Crystal; Case; Method; Remark; In segregation energy relative to the film centre, negative when favourable [eV per In]
free-standing α-Al2O3(0001) thin film (corundum, R-3c, 7 cation layers); indexed on a 4.8 × 4.8 × 13.0 Å cell, 2×2 cell, bare, doped with 1 In for Al per 78 Å² cell, dopants in the second cation layer; one-shot HSE06 on r²SCAN+rVV10 orbitals and geometries; the same calculation in r2SCAN+rVV10 missed its lab check; -0.167
free-standing HfO2 slab (parent phase: polar orthorhombic Pca21, orientation: (100), cation layers: 6); polar axis c, 1×2 cell, bare, doped with 2 In for Hf and 1 O vacancy per 51 Å² cell, dopants in the outermost cation layer; PBEsol on r²SCAN+rVV10 geometries; "the same calculation in r2SCAN+rVV10 missed its lab check; the doped film is only metastable; the doped film is only metastable with the dopants in the middle; includes a rearrangement of a face with the dopants in the middle"; -0.695
vacuum-separated Hf0.5Zr0.5O2 (101) slab containing 6 cation planes and constructed from the tetragonal structure (space group P42/nmc); indexed on a 3.6 × 3.6 × 5.2 Å cell, Hf and Zr in alternate planes, bare, doped with 2 In for Hf and 1 O vacancy per 45 Å² cell, dopants in the second cation layer; one-shot HSE06 on r²SCAN+rVV10 orbitals and geometries; "the same calculation in r2SCAN+rVV10 missed its lab check; the doped film is only metastable; the doped film is only metastable with the dopants in the middle; includes a rearrangement of a face with the dopants in the middle"; -0.441